Task: estimate the r2SCAN on rescaled RPBE geometries result for interstitial S in Co [Fm-3m] (ferromagnetic, under 1 bar of S2, if no compound forms) (remark: not checked against measurements; this functional tends to overestimate metals' moments).
Answer: log10 of the equilibrium concentration of dissolved S in atoms per host atom at 100 °C -38.1, log10 of the equilibrium concentration of dissolved S in atoms per host atom at 400 °C -23.5 and log10 of the equilibrium concentration of dissolved S in atoms per host atom at 800 °C -16.6

Q: What does RPBE on rescaled r2SCAN geometries give for S at a vacancy trap site in Pt [Fm-3m] (equilibrium vacancies, 1 bar S2, compound formation excluded) (remark: not checked against measurements; run without spin, though r2SCAN would give the crystal moments)?
A: The log10 of the equilibrium concentration of dissolved S in atoms per host atom at 100 °C is -13.6, the log10 of the equilibrium concentration of dissolved S in atoms per host atom at 400 °C is -9.2 and the log10 of the equilibrium concentration of dissolved S in atoms per host atom at 800 °C is -7.2.